First-principles data

| compound | space group | system | method | remark | result | experimental value |
|---|---|---|---|---|---|---|
| Ga₂Al₂SiO₈ | C2/m | neutral O monovacancy (next to 1 Al and 3 Ga), 39-site supercell | PBEsol | - | mean outward shift of the defect site's first shell of neighbours -0.060 Å; largest shift of a host atom 0.189 Å | - |
| wurtzite SiGe | P63mc | (11-20) surface, 3.9 Å film, hydrogen-capped | LDA | - | electron affinity 2.27 eV | - |
| NbSF₂ | P4/mmm | neutral interstitial S, 32-atom simulation cell, with respect to the elemental phases | PBE | - | formation energy -0.41 eV | - |
| GeSiO₄ | P-42₁m | (001) surface plane, 5.6 Å thick film | PBEsol | - | electron affinity 5.24 eV | - |
| LaSi₂NbO₈ | I-4m2 | - | MACE-MPA-0 (machine-learned potential) | - | elastic constant C44 43.71 GPa; Poisson's ratio (Hill average) 0.349; longitudinal speed of sound in a polycrystal 7.080 km/s; transverse speed of sound in a polycrystal 3.413 km/s; elastic Debye temperature 495.5 K | - |
| Co₂Ni₃ | Immm | - | MEAM (force field) | - | shear modulus (Hill average) 88.84 GPa; Young's modulus (Hill average) 232.3 GPa; Poisson's ratio (Hill average) 0.307; longitudinal speed of sound in a polycrystal 5.996 km/s; transverse speed of sound in a polycrystal 3.163 km/s; elastic Debye temperature 473.5 K | Co0.4Ni0.6 (alloy, Fm-3m): Young's modulus 199.07 GPa (film, electrodeposited) |
| WHfS₄ | P-6m2 | P replacing S (next to 3 Hf), 6.25% P doping | r2SCAN+D3(BJ) | doubtful | density of states within about 0.4 eV of the Fermi level 0.175 states/eV per atom | - |
| YPtGa₃ | I-4m2 | Al replacing Ga (5-fold site), substituted fraction x = 1/15 | PBEsol | - | density of states within about 0.4 eV of the Fermi level 0.389 states/eV per atom | - |
| RuIrSi₂ | P4/mmm | Ni replacing Ir, substituted fraction x = 1/8 | r2SCAN | - | substitution energy -0.35 eV | - |
| β-FeB | Pnma | (001) surface, 4.0 Å film | PBEsol | - | net magnetic moment 0.99 μB per atom | - |
| LiCoF₄ | P2₁/c | (010) surface plane, 9.6 Å thick film | HSE06 | not the ground state | net magnetic moment 0.67 μB per atom | - |
| In2Al5AsP6 | Cm | - | PET-MAD-S 1.6 (machine-learned potential) | - | volume 22.2 Å³ per atom | - |